crystal & system & functional & remark & result \\
\hline
amorphous In-Ga-Zn oxide (In:Ga:Zn = 5:1:3) & O atom (neighbours In at 2.09 Å (which has 6 O), In at 2.11 Å (6 O), In at 2.24 Å (6 O), In at 2.25 Å (6 O)), defect-free, quenched sample 1, 1 eV broadening, energy scale calibrated to ZnO's measured peak & LAK with a full core hole on r²SCAN geometries & not checked against measurements; a learned potential made the glass & peak cross-section of the O K-edge absorption (1st of 3 peaks) 1.02 Mb; peak cross-section of the O K-edge absorption (2nd of 3 peaks) 0.68 Mb; peak cross-section of the O K-edge absorption (3rd of 3 peaks) 0.70 Mb \\
amorphous 10:1:1 indium-gallium-zinc oxide & O atom (neighbours In at 2.15 Å (which has 6 O), In at 2.17 Å (5 O), In at 2.26 Å (6 O), In at 2.42 Å (6 O)), defect-free, quenched sample 3, 1 eV broadening, energy scale calibrated to ZnO's measured peak & r²SCAN with half a core hole & not checked against measurements; a learned potential made the glass & peak cross-section of the O K-edge absorption (1st of 3 peaks) 0.98 Mb; peak cross-section of the O K-edge absorption (2nd of 3 peaks) 1.16 Mb; peak cross-section of the O K-edge absorption (3rd of 3 peaks) 0.64 Mb \\
amorphous 3:1:1 indium-gallium-zinc oxide & O atom (of a hydroxyl; neighbours Zn at 2.11 Å (which has 4 O), In at 2.26 Å (6 O), In at 2.28 Å (5 O); H at 0.977 Å; 0.98 Å from the defect) at interstitial H (charge +1; as a hydroxyl; nearest metals In at 2.6 Å, In at 2.7 Å, Zn at 2.9 Å, In at 2.9 Å and In at 3.1 Å), 1 eV broadening, energy scale calibrated to ZnO's measured peak & LAK with a full core hole on r²SCAN geometries & not checked against measurements; a learned potential made the glass & peak cross-section of the O K-edge absorption (1st of 4 peaks) 1.28 Mb; peak cross-section of the O K-edge absorption (2nd of 4 peaks) 1.08 Mb; peak cross-section of the O K-edge absorption (3rd of 4 peaks) 0.51 Mb; peak cross-section of the O K-edge absorption (4th of 4 peaks) 0.44 Mb \\
InGaZnO4 (amorphous) & O atom (neighbours Ga at 1.84 Å (which has 4 O), In at 2.06 Å (4 O), In at 2.22 Å (6 O); 2.46 Å from the defect) at an O vacancy (charge +2; the missing O was bonded to 2 In and 1 Ga; nearest metals Ga at 2.1 Å, In at 2.5 Å, In at 2.5 Å, Ga at 2.6 Å and Ga at 3.3 Å), 1 eV broadening, energy scale calibrated to ZnO's measured peak & r²SCAN with a full core hole & not checked against measurements; a learned potential made the glass & peak cross-section of the O K-edge absorption (1st of 2 peaks) 0.97 Mb; peak cross-section of the O K-edge absorption (2nd of 2 peaks) 0.58 Mb \\
amorphous In-Ga oxide (In:Ga = 1:1) & O atom (neighbours Ga at 1.82 Å (which has 4 O), In at 2.08 Å (5 O), In at 2.15 Å (6 O)), defect-free, quenched sample 1, 1 eV broadening, energy scale calibrated to ZnO's measured peak & r²SCAN with a full core hole & not checked against measurements; a learned potential made the glass & peak cross-section of the O K-edge absorption (1st of 4 peaks) 1.04 Mb; peak cross-section of the O K-edge absorption (2nd of 4 peaks) 0.84 Mb; peak cross-section of the O K-edge absorption (3rd of 4 peaks) 0.53 Mb; peak cross-section of the O K-edge absorption (4th of 4 peaks) 0.42 Mb \\
amorphous In-Ga-Zn oxide (In:Ga:Zn = 2:1:2) & O atom (neighbours Zn at 2.01 Å (which has 4 O), Zn at 2.03 Å (4 O), In at 2.14 Å (5 O), In at 2.31 Å (4 O); 2.43 Å from the defect) at an O vacancy (charge 0; the missing O was bonded to 3 In and 1 Ga; nearest metals Ga at 1.6 Å, In at 1.9 Å, In at 2.4 Å, In at 2.4 Å and Ga at 3.5 Å), 1 eV broadening, energy scale calibrated to ZnO's measured peak & r²SCAN with a full core hole & not checked against measurements; a learned potential made the glass & peak cross-section of the O K-edge absorption (1st of 5 peaks) 0.99 Mb; peak cross-section of the O K-edge absorption (2nd of 5 peaks) 0.79 Mb; peak cross-section of the O K-edge absorption (3rd of 5 peaks) 0.76 Mb; peak cross-section of the O K-edge absorption (4th of 5 peaks) 0.55 Mb; peak cross-section of the O K-edge absorption (5th of 5 peaks) 0.44 Mb \\
amorphous 1:2:1 indium-gallium-zinc oxide & O atom (neighbours Ga at 1.87 Å (which has 5 O), Ga at 1.88 Å (5 O), Zn at 2.01 Å (5 O)), defect-free, quenched sample 1, 1 eV broadening, energy scale calibrated to ZnO's measured peak & r²SCAN with a full core hole & not checked against measurements; a learned potential made the glass & peak cross-section of the O K-edge absorption (1st of 5 peaks) 0.79 Mb; peak cross-section of the O K-edge absorption (2nd of 5 peaks) 0.75 Mb; peak cross-section of the O K-edge absorption (3rd of 5 peaks) 1.09 Mb; peak cross-section of the O K-edge absorption (4th of 5 peaks) 0.59 Mb; peak cross-section of the O K-edge absorption (5th of 5 peaks) 0.43 Mb \\
In2O3 (amorphous) & O atom (neighbours In at 2.04 Å (which has 5 O), In at 2.06 Å (6 O), In at 2.06 Å (5 O)), defect-free, quenched sample 2, 1 eV broadening, energy scale calibrated to ZnO's measured peak & r²SCAN with a full core hole & not checked against measurements; a learned potential made the glass & peak cross-section of the O K-edge absorption (1st of 3 peaks) 0.71 Mb; peak cross-section of the O K-edge absorption (2nd of 3 peaks) 0.88 Mb; peak cross-section of the O K-edge absorption (3rd of 3 peaks) 0.96 Mb \\